First-principles data

wurtzite GaN (P63mc), As on N's site next to Cd on Ga's site, in its lowest form at each charge by DD-r2SCAN (remark: the pair may not be bound; not checked against measurements) → trace of the relaxation volume tensor for q = -1, E$_F$ at the VBM 24.9 Å^3, relaxation volume of the defect with charge -1, electron chemical potential at the CBM 18.8 Å^3, dΔE_f/dε for (001) in-plane biaxial strain (positive in tension), q = -1, ε$_F$ = 0 at the VBM -511 meV/%, formation energy change per unit tensile strain under [100] uniaxial stress, q = -1, E$_F$ at the valence band maximum -172 meV/%
corundum (Al$_2$O$_3$), Ca replacing Al adjacent to F replacing O, global-minimum configuration found for each charge state by DFT-HSE06 (remark: not checked against measurements) → relaxation volume in charge state 0 12.7 Å^3, formation energy sensitivity to equibiaxial tensile strain in the (001) plane for the defect with charge 0, ∂E$_{form}$/∂ε -381 meV/%, lowest slope of formation energy vs. tensile strain among defect orientations, uniaxial stress along [100], charge 0 -152 meV/%, strain derivative of the defect formation energy for uniaxial stress along [100] (tensile strain positive), charge state 0, maximum over defect orientations -107 meV/%